* chalcopyrite silver indium sulfide (110) surface (space group #122), film 4.2 angstroms in thickness: DFT-r2SCAN calculated band gap 2.3 eV; vs expt.: bulk AgInS2 (tetragonal chalcopyrite, I-42d): band gap 1.87 eV
* MgSn₃O₄ (space group #107): PBE+D3(BJ) mean electron mass 0.31 m_e
* SnGe₇ (space group #215): CHGNet 0.3.0 (machine-learned potential) shear modulus (Hill average) 3.95 GPa, Young's modulus (Hill average) 11.52 GPa, energy of mixing from Sn and Ge in the Fd-3m structure 6.709 meV/atom, Poisson's ratio (Hill average) 0.459, Vickers hardness (empirical estimate) 0.596 GPa, longitudinal speed of sound in a polycrystal 3.186 km/s
* Sn₂GeSi₃N₈ (space group #6), neutral hydrogen in an interstitial position, 28-site supercell: revPBE+D3(BJ) net spin moment of the cell 1 μB, largest spin moment on one atom 0.299 μB
* Sn2Si4C3Ge3 (space group Pmm2): DFT (LDA) density of states within about 0.4 eV of the Fermi level 0.063 states/eV per atom
* 2H-molybdenum disulfide (space group #194), neutral molybdenum-on-sulfur antisite defect, 24-site supercell: rev-vdW-DF2 (remark: doubtful) net spin moment of the cell 2.003 μB
* HfSi₂N₄ (space group #160): SevenNet-l3i5 (machine-learned potential) energy of formation -1.0 eV/atom
* Ta2Nb3CN4 (space group I4/mmm): PET-OMat-S (machine-learned potential) volume 11 Å³/atom
* lutetium fluoride (10-10) surface (space group #164), film 13.4 angstroms in thickness: DFT-PBE electron affinity 2.0 eV
* RbK₃Hg₂O₄ (space group #38): MACE-MPA-0 (machine-learned potential) bulk modulus 30 GPa
* A15 Mo₃Pt (space group #223): DFT-PBEsol Poisson's ratio (Hill average) 0.352, longitudinal speed of sound in a polycrystal 5.651 km/s, transverse speed of sound in a polycrystal 2.702 km/s, elastic Debye temperature 365.0 K
* InGa3As3Sb (space group Cm), (010) surface, 4.2 Å film: WC ionization energy 5.1 eV
* ZrNiGeSi (space group #6): DFT-PBEsol lattice constant a 6.085 Å, lattice constant b 2.975 Å, lattice constant c 6.804 Å, β of the conventional cell 90.31 °
* YHg (110) surface (space group #221), film 7.8 angstroms in thickness: DFT-r2SCAN density of states within about 0.2 eV of the Fermi level 0.905 states/eV per atom
* Sn₄As₃ (10-11) surface (space group #166), film 10.7 angstroms in thickness: DFT-PBE density of states within about 0.2 eV of the Fermi level 0.363 states/eV per atom
* Ti₃Ta₂NbC₆ (space group #10): PET-OMAD-S (machine-learned potential) transverse speed of sound in a polycrystal 4.262 km/s, elastic Debye temperature 644.1 K
* InGaSe₂, 2D form: DFT-PBEsol calculated widest gap near the Fermi level 1.325 eV, calculated gap between filled and empty levels 1.325 eV
* TaVP2 (space group Imm2): MACE-MPA-0 (machine-learned potential) (remark: without LO-TO splitting) top optical phonon 382 cm-1
* SnGe3S2Se2 (space group Pm), neutral Ge-on-S antisite (next to 1 Ge and 2 Sn), 32-atom cell: PBE0@PBE calculated gap between filled and empty levels 1.012 eV
* Bi₅SbSeTe₈ (space group #8), 2D form, 1-layer-thick film: PBE+D3 (remark: doubtful: it includes the strain energy of another functional's geometry) energy of formation -0.2 eV/atom
* MoPt2-type VNi₂ (110) surface, film 8.1 angstroms in thickness: DFT (LDA) density of states within about 0.2 eV of the Fermi level 1.209 states/eV per atom
* ReSTe (001) surface (space group #216), film 10.0 angstroms in thickness: DFT-PBEsol work function 4.7 eV
* alpha-RbC₂N₃ (100) surface, film 8.6 angstroms in thickness: rSCAN (remark: doubtful: it includes the strain energy of another functional's geometry) surface energy 0.2 J/m2
* silver indium selenide (space group #129): PBEsol+D3(BJ) density of states within about 0.2 eV of the Fermi level 0.290 states/eV per atom
* palladium (111) surface, film 11.2 angstroms in thickness: PW91 density of states within about 0.2 eV of the Fermi level 2.093 states/eV per atom
* Cr₂SbBr₂I (space group #25), 2D form, 1-layer-thick film: DFT (LDA) (remark: doubtful) density of states within about 0.2 eV of the Fermi level 0.618 states/eV per atom
* ZnGaAl (space group #166): DFT-PBEsol lattice constant a 4.215 Å, lattice constant c 20.64 Å, density 5.085 g/cm³, mean distance to the nearest neighbour 2.567 Å, shortest distance between two atoms 2.566 Å
* copper chromium disulfide (space group #160), substitutional nickel on the chromium site, 1 of 7 replaced: mBJ (remark: doubtful: the moment doesn't fit the electron count, so bands are partly filled on this k-mesh) net spin moment of the cell 19.15 μB, largest spin moment on one atom 2.750 μB
* Cd₃F₂Br₄ (100) surface (space group #139), film 4.0 angstroms in thickness: DFT-PBEsol ionization energy 6.4 eV
* Hg2Zn2STe3 (space group Pm): DFT-PBEsol lattice constant a 7.471 Å, lattice constant b 4.319 Å, lattice constant c 7.562 Å
* alpha-sodium cobalt oxide (11-20) surface, film 4.3 angstroms in thickness: DFT-r2SCAN work function 3.5 eV
* Na₂Ag₃Cl₅ (010) surface (space group #12), film 5.9 angstroms in thickness: DFT-PBEsol surface energy 0.3 J/m2